First-principles data

Q: What does PBEsol give for P42/nmc-phase HfO2 with 3.12% Y and 3.12% Gd cation substitution, compensated by vacancies on 1.56% of the O sites (fully relaxed, single Hf30YGdO63 SQS) (remark: not checked against measurements; 4f levels left out)?
A: The computed band gap (counting any defect levels) is 4.38 eV.

Q: What does r2SCAN give for rs-AlN with 8.33 cation% Ca and 8.33 cation% Si (fully relaxed, single Al40Ca4Si4N48 SQS) (remark: the same calculation in HSE06 missed its lab check)?
A: The computed band gap (counting any defect levels) is 4.35 eV.

Task: estimate the LDA result for wurtzite AlN with Ca on 8.33% of the cation sites and O on 8.33% of the anion sites (stress-free, one quasi-random Al44Ca4N44O4 cell) (remark: the same calculation in HSE06 missed its lab check).
Answer: computed band gap (counting any defect levels) 3.42 eV

Q: What does HSE06 on r2SCAN+rVV10 geometries give for polar orthorhombic (Pca21) ZrO2 with Ba on 3.12% of the cation sites and compensating vacancies on 1.56% of the O sites ((001) film at -3% biaxial strain, one quasi-random Zr31BaO63 cell, uniform polarization reversal with oxygen crossing the cation planes, through Pbcm)?
A: The computed band gap (at the transition state) is 4.99 eV.

Task: estimate the HSE06 on r2SCAN+rVV10 geometries result for wurtzite ZnO ((0001) film at 0% biaxial strain) (remark: this method missed its lab check).
Answer: computed band gap 2.57 eV

Task: estimate the HSE06 on r2SCAN+rVV10 geometries result for barium-doped HfO2 in the polar Pca2_1 phase, Ba on 3.12% of cation sites with compensating V_O on 1.56% of O sites (lattice-matched to the polar phase's (111) plane under +1% biaxial strain, own minimum-energy orientation, cation disorder from a single Hf31BaO63 SQS) (remark: not checked against measurements).
Answer: computed band gap (counting any defect levels) 5.59 eV

Task: estimate the HSE06 on r2SCAN+rVV10 geometries result for polar orthorhombic (Pca21) HfO2 with Sc on 6.25% of the cation sites and compensating vacancies on 1.56% of the O sites ((001) film at -3% biaxial strain, one quasi-random Hf30Sc2O63 cell, uniform polarization reversal with the polar and spacer layers swapping roles).
Answer: computed band gap (at the transition state) 5.61 eV

Q: What does HSE06 on r2SCAN+rVV10 geometries give for an antiparallel bilayer of CdI2-type PbCl2 on InSe in AbbA BaC stacking (sites lettered from the bottom, anions in capitals, strained to a common lattice) (remark: not checked against measurements)?
A: The computed band gap is 2.09 eV.

Q: What does PBEsol give for ZrO2 in the orthorhombic Pbcn structure with 37.5% Sn substitution on the cation sublattice (fully relaxed, single Zr20Sn12O64 SQS) (remark: not checked against measurements)?
A: The computed band gap (counting any defect levels) is 3.17 eV.

Q: What does HSE06 give for P21/c-phase HfO2 doped with aluminum (6.25% of cations), with oxygen vacancies on 1.56% of oxygen sites for charge compensation and on another 1.56% without compensation (fully relaxed, single Hf30Al2O62 SQS) (remark: not checked against measurements)?
A: The computed band gap (counting any defect levels) is 2.98 eV.

Task: estimate the r2SCAN+rVV10 result for perovskite-structured CaHfO3 (P21/m phase, (001) film, biaxial strain of +2%) (remark: not checked against measurements).
Answer: computed band gap 4.96 eV

Task: estimate the rev-vdW-DF2 result for a GaS monolayer on a polar single-layer α-In2Se3 substrate (2×2 on √3×√3 R30°, polar layer lattice-matched by strain and polarized away from GaS, contact on its octahedral side) (remark: not checked against measurements).
Answer: computed band gap 0.54 eV